According to GGA-PBEsol, Fe2PtAu3Ir2 (Pmmm) has a first-shell Au bond distance (max.) of 2.787 angstrom.
At the r²SCAN level, B19 TiAu martensite (+1.5% uniaxial strain along [010]) shows a first-shell Au bond distance (max.) of 3.028 angstrom and an average transverse strain of -0.484 %.
At the r²SCAN level, BaAuAg (C2/m) (-2.25% uniaxial strain along [100]) shows a first-shell Au bond distance (max.) of 2.857 angstrom and an average transverse strain of 0.526 %.
At the r²SCAN level, Ba3Mg6Pt3Ag2Au (Fmm2) shows a first-shell Au bond distance (max.) of 2.877 angstrom.